Simulation summary

Cs2TiNb6O18 (P-3m1)
functional: DFT-r2SCAN
splitting of the top two valence bands: 0.00 eV

Na3Cd3ReO8 (R-3m)
functional: DFT-r2SCAN
splitting of the top two valence bands: 0.10 eV

C10H11ClN3O4P (P-1)
functional: r2SCAN+rVV10
splitting of the top two valence bands: 0.06 eV

sodium sulfide (Pnma)
functional: DFT-r2SCAN
splitting of the top two valence bands: 0.00 eV

RbHg2ScF8 (P-1)
functional: DFT-r2SCAN
splitting of the top two valence bands: 0.14 eV

SrMgHgF6 (P-31c)
functional: DFT-r2SCAN
splitting of the top two valence bands: 0.00 eV

RbKTl2Te2 (P-3m1)
functional: r2SCAN+rVV10
splitting of the top two valence bands: 0.00 eV

Ag9AlS6 (P1)
functional: DFT-r2SCAN
splitting of the top two valence bands: 0.00 eV